First-principles data

In3BNP3 (Cm) by GGA-PBEsol -> θ$_D$^el 317.4 K
TaW$_3$ (Cmcm, #63) by GGA-PBEsol -> θ$_D$^el 350.4 K
InAl$_4$N$_5$ (R$\bar{3}$m, #166) by GGA-PBEsol -> θ$_D$^el 909.6 K
NaZnSeH (R$\bar{3}$m, #166) by GGA-PBEsol -> θ$_D$^el 292.3 K
CaNb2O6 (C2/m) by GGA-PBEsol -> θ$_D$^el 469.2 K
PbB2ZrS6 (R-3) by GGA-PBEsol -> θ$_D$^el 276.4 K
In$_3$AlAs$_2$Sb$_2$ (Cmm2, #35) by SevenNet-l3i5 (machine-learned potential) -> θ$_D$^el 199.5 K
RePd$_2$PtO$_6$ (Cmmm, #65) by HSE (remark: doubtful: it relaxed to a cell whose proportions differ from the given one's by over 8%) -> θ$_D$^el 358.1 K
In5AlAs6 (Pmm2) by GGA-PBEsol -> θ$_D$^el 251.9 K
Sc$_3$In$_2$YN$_6$ (P$\bar{3}$m1, #164) by GGA-PBEsol -> θ$_D$^el 626.3 K
CdZn$_4$Se$_4$Te (Imm2, #44) by GGA-PBEsol -> θ$_D$^el 238.1 K
SrSnSe$_2$ (R$\bar{3}$m, #166) by GGA-PBEsol -> θ$_D$^el 246.8 K
MoIr$_2$Cu (P4/mmm, #123) by HSE -> θ$_D$^el 397.0 K
RbSnH (P21/m) by PBEsol+SOC -> θ$_D$^el 154.2 K
Al$_3$NP$_2$ (Imm2, #44) by SevenNet-0+D3(BJ) (machine-learned potential) -> θ$_D$^el 470.5 K
ZnIn$_2$GeO$_6$ (R3, #146) by GGA-PBEsol -> θ$_D$^el 437.7 K
SrInO$_6$I (P312, #149) by GAM -> θ$_D$^el 373.4 K
NbRhIr$_2$ (P4/mmm, #123) by GGA-PBEsol -> θ$_D$^el 472.9 K
Cd$_4$MgS$_5$ (I$\bar{4}$m2, #119) by GGA-PBEsol -> θ$_D$^el 233.8 K
Pd$_2$Pt$_2$Al (C2/m, #12) by r²SCAN -> θ$_D$^el 251.2 K
GaAl$_3$P$_3$N (Amm2, #38) by GFN1-xTB (tight binding) -> θ$_D$^el 443.9 K
Ir$_2$InPb (P4/mmm, #123) by HSE -> θ$_D$^el 189.9 K
HfNb3C4 (Cmmm) by HSE -> θ$_D$^el 731.2 K
MgCd3S3Se (Pm) by GGA-PBEsol -> θ$_D$^el 221.0 K
Cd8SeTe7 (P-4m2) by GGA-PBEsol -> θ$_D$^el 162.7 K
MgLaAg$_2$ (R$\bar{3}$m, #166) by GGA-PBEsol -> θ$_D$^el 213.2 K
LaPd2Al (R-3m) by GGA-PBEsol -> θ$_D$^el 251.0 K
WPt$_3$ (P4/mmm, #123) by GGA-PBEsol -> θ$_D$^el 316.2 K
CuAuHgSiSe4 (I-4) by PET-OMat-S (machine-learned potential) -> θ$_D$^el 191.6 K
ScInS$_2$ (P6$_3$/mmc, #194) by N12 -> θ$_D$^el 315.6 K
HfIr$_2$In (I4/mmm, #139) by GGA-PBEsol -> θ$_D$^el 323.2 K
Zn$_3$TeN$_4$ (I$\bar{4}$2m, #121) by HISS -> θ$_D$^el 511.6 K